Calculated properties

PBEsol gives a sheet of TiS2 (remark: doubtful) a work function of 5.74 eV.
r2SCAN+SOC predicts that a (11-20)-oriented surface of Nb4V2Mo3 in P-3m1 (film thickness 6.7 Å) has a work function of 4.67 eV.
LDA gives the (110) surface of Pt3Zn2 in P4/mmm (4.0 Å film) a work function of 5.34 eV.
r²SCAN gives a (001)-oriented surface of TaCo2B4 in Immm (film thickness 12.4 Å) a work function of 5.01 eV.
HSE06 gives a (100)-oriented surface of LaSc2Ga4 in Immm (film thickness 8.1 Å) a work function of 3.65 eV.
HSE12s predicts that a (100)-oriented surface of Ca3Mg2In2 in Immm (film thickness 9.3 Å) has a work function of 2.79 eV.
PBEsol predicts that a (001)-oriented surface of IrPt8 in I4/mmm (film thickness 5.8 Å) has a work function of 5.80 eV.
v2-sregTM gives a (110)-oriented surface of PdAgZn2 in P4/mmm (film thickness 8.0 Å) a work function of 4.52 eV.